Simulation summary

* bare β-Si3N4(10-10), C atom (bonded to 2 O and C, and to Si of the surface) of intact adsorbed acetic acid, coverage 0.76 per nm²: r²SCAN ΔSCF on r²SCAN+rVV10 geometries (remark: not checked against measurements; at best metastable, as a reacted form is lower; a bond of the surface opens) C 1s core-level shift (CLS) from the line of C with bonds to 2 O and to C in gas-phase AcOH -2.77 eV, C 1s BE shift due to initial-state effects (ref. C bound to 2 O and C in AcOH vapour) -0.44 eV, relaxation contribution to the C 1s chemical shift, referenced to carbon bonded to 2 O and one C in the free AcOH molecule -2.33 eV
* W2C [P-31m], Nb migration by the interstitial mechanism: RPBE on r²SCAN geometries (remark: not checked against measurements) energy barrier for migration parallel to [001] 1.58 eV, 3D migration barrier 1.60 eV, highest saddle-point energy along the Nb diffusion path relative to bulk Nb 6.91 eV, energy of the true interstitial relative to the lowest-energy configuration, in which it occupies a host site 0.53 eV, migration barrier for purely interstitial diffusion, without occupying a host lattice site 1.07 eV